Calculations on the gas-phase ligand exchange Ru(CH3)Cp(CO)2 + SiH3N(CH3)2 → Ru(N(CH3)2)Cp(CO)2 + SiH3CH3 with r2SCAN-D4//ωB97X-D3(BJ) (remark: not checked against measurements) yield a ΔH‡ (298 K, singlet path, vs. separated reactants) of 228.4 kJ mol⁻¹.